## Li2TcO3 [No. 167]
DFT-r2SCAN results
magnetic moment per atom: 0.00 μB per atom

## V2FeB6 [No. 166]
DFT-r2SCAN results
magnetic moment per atom: 0.00 μB per atom

## Ti2NbPt [No. 40]
DFT-r2SCAN results
magnetic moment per atom: 0.00 μB per atom

## (CO2)(Br2) [No. 14]
r2SCAN+rVV10 results
magnetic moment per atom: 0.00 μB per atom

## YIrGa4 [No. 51]
DFT-r2SCAN results
magnetic moment per atom: 0.00 μB per atom

## arsenic trisulfide [No. 161]
vdW-DF-cx results
magnetic moment per atom: 0.00 μB per atom

## AgMnTiBr6 [No. 149]
r2SCAN+U+rVV10 results
remark: the magnetic order is undecided
magnetic moment per atom: 0.00 μB per atom

## Bi2AlS4I [No. 12]
optB86b-vdW results
magnetic moment per atom: 0.00 μB per atom